formula & system & method & remark & result \\
\hline
In(O$_{2}$CH)$_{2}$⁺ + O$_{2}$CH⁻ channel in the electron-impact ion-pair dissociation of gas-phase In(O$_{2}$CH)$_{3}$ & - & ωB97M-V//ωB97X-D3(BJ) & not checked against measurements & 0 K thermochemical limit for the reaction 8.17 eV \\
bare wurtzite ZnO(10-10) & reaction Zn(hfac)2* + 2 H* (on O) → Zn vacancy holding 2 H + Zn(hfac)2(g) at a top Zn atom (originally bonded to 3 O), 1.34 nm² cell & RPBE//r2SCAN+rVV10 & not checked against measurements; a state may be metastable; a structure isn't fully relaxed; crowded by its periodic images & energy change on desorption of the etch product 0.29 eV \\
m-hafnium dioxide & pair made of a C substitutional on O and a C substitutional on O, charge -2, at a 4-fold site of O and a 3-fold site of O, C1 symmetry, atom: the other of the defect's two C, with 1 C and 4 Hf as neighbours & r²SCAN & - & largest principal self-force constant with all other atoms frozen 30.8 eV/Å²; on-site force constant along the intermediate principal axis (all other atoms fixed) 24.3 eV/Å²; self-force constant along the softest principal axis with the rest of the lattice frozen 7.53 eV/Å² \\
amorphous Ga$_{2}$O$_{3}$ (a-Ga$_{2}$O$_{3}$) & Ga atom (neighbours O at 1.89, 1.94, 1.99 and 2.04 Å; nearest metal Ga at 2.94 Å; 2.64 Å from the defect) with the most spin in its sphere at an O vacancy holding one H (charge 0; as H on metal; the missing O was bonded to 3 Ga; nearest metals Ga at 1.8 Å, Ga at 2.0 Å, Ga at 2.6 Å, Ga at 2.7 Å and Ga at 3.0 Å) & r²SCAN & a learned potential made the glass; it may ionize in a larger cell; this form is never the stable one in HSE06 & s-orbital spin population in the atom's PAW sphere 0.136 electrons; p component of the local spin magnetization in the PAW sphere 0.072 electrons; d spin density integrated over the atom's PAW sphere 0.007 electrons \\
amorphous InGaZnO4 of low density (4.75 g/cm³) & In atom (neighbours O at 2.04, 2.13, 2.18, 2.29 and 2.34 Å; H at 1.97 Å; nearest metal Ga at 3.04 Å; 1.97 Å from the defect) at an O vacancy holding one H (charge 0; as H on metal; the missing O was bonded to 2 In and 1 Zn; nearest metals Zn at 1.7 Å, In at 2.3 Å, In at 2.4 Å, Ga at 3.2 Å and Ga at 3.7 Å) & LAK on r2SCAN geometries & not checked against measurements; a learned potential made the glass; the isotropic part lacks core polarization; this form is never the stable one in HSE06 & Fermi contact term for ¹¹⁵In 282 MHz; smallest-magnitude principal value of the ¹¹⁵In hyperfine tensor 266 MHz; middle eigenvalue of the In-115 hyperfine matrix (ordered by magnitude) 268 MHz; A$_{max}$(¹¹⁵In) (hyperfine principal value of largest magnitude) 313 MHz \\
C11b WSi$_{2}$(110)/TaN(111)/C11b WSi$_{2}$(110) junction with 7 atomic layers of Ta-terminated rock-salt TaN & layers named in order from the bottom, domain matching 3:7:3 in surface cells, strain within 3.4%, close-packed rows offset in azimuth by 19° then 19° relative to the preceding layer & r²SCAN & an idealized interface; a lower structure may exist & out-of-plane separation Δz between the adjoining surfaces of TaN and the lower WSi$_{2}$ 2.34 Å; smallest silicon-nitrogen distance between the lower WSi$_{2}$ and the TaN 3.62 Å; smallest silicon-tantalum distance between the lower WSi$_{2}$ and the TaN 2.48 Å; smallest tungsten-nitrogen distance between the lower WSi$_{2}$ and the TaN 3.76 Å; smallest tungsten-tantalum distance between the lower WSi$_{2}$ and the TaN 2.68 Å \\
gas-phase dissociative electron attachment e⁻ + CuCp(thf) → Cu(thf) + Cp⁻ & thf: tetrahydrofuran & PBE0-D3(BJ)//ωB97X-D3(BJ) & not checked against measurements & 0 K thermochemical limit for the reaction 1.23 eV \\
polar orthorhombic (Pca21) Hf$_{0.5}$Zr$_{0.5}$O$_{2}$ with Ca on 3.12% of the cation sites and compensating vacancies on 1.56% of the O sites & zero stress, single Zr$_{16}$Hf$_{15}$CaO$_{63}$ SQS, homogeneous polarization switching via the tetragonal phase & r2SCAN+rVV10 & not checked against measurements & ferroelectric switching energy barrier 48.4 meV per formula unit; total energy change on polarization reversal with the dopant configuration frozen 17.3 meV per formula unit; spontaneous polarisation along c, taken as half the switched charge 48.7 μC cm⁻² \\
reaction of the silicon oxynitride model cluster Si(NH$_{2}$)(OH)$_{2}$-OSiH$_{3}$ with H$_{3}$PO$_{4}$ in water to break the Si–O bond & 1 M etchant, 3 more waters treated explicitly, associative channel & ωB97M-V/C-PCM//B3LYP-D4 & this method missed its lab check; no saddle was found, so a constrained structure stands in for it & relative Gibbs energy of TS1 (Si-O formation, 25 °C, separated reactants taken as zero) 8.0 kJ mol⁻¹ \\
elementary step C2* → 2C* on the (211) facet of Rh & - & optB88-vdW//rev-vdW-DF2 & not checked against measurements & reaction energy with each species adsorbed separately -0.42 eV \\
polar orthorhombic (Pca21) ZrO2 with Gd on 6.25% of the cation sites and Nb on 6.25% of the cation sites & stress-free, one quasi-random Zr28Gd2Nb2O64 cell, uniform polarization reversal with oxygen crossing the cation planes, through Pbcm & GGA-PBEsol & not checked against measurements & ferroelectric switching energy barrier 124.9 meV per formula unit; total energy change on polarization reversal with the dopant configuration frozen 0.7 meV per formula unit; spontaneous polarisation along c, taken as half the switched charge 66.3 μC cm⁻² \\
S atom adsorbed on bare TiN(100) & surface concentration 0.86E14 cm-2 & rev-vdW-DF2 & the same calculation in r2SCAN+rVV10 missed its lab check; a bond of the surface opens & E$_{ad}$ (negative values indicate attraction to the surface) -4.03 eV \\